a polar o-phase (Pca21) HfO$_{2}$ (001) film with 6 layers of metal ions and vacuum on both sides (polar axis c, 1×2 cell, with 2 × (OH⁻ added on the positive face and H⁺ added on the negative face), doped with 1 La for Hf and 1 interstitial H per 52 Å² cell, dopants in the outermost cation layer at the polarization's negative face) was studied in r2SCAN+rVV10 (remark: not checked against measurements), where its mean effective coordination number (ECoN) of La equals 4.8, its average length of the bonds formed by lanthanum equals 2.372 Å, its mean net atomic charge of La from Bader analysis equals 2.18 e, its shortest d(La–H) equals 3.46 Å and its average change in the vectors between bonded atoms far from any dopant equals 0.01 Å.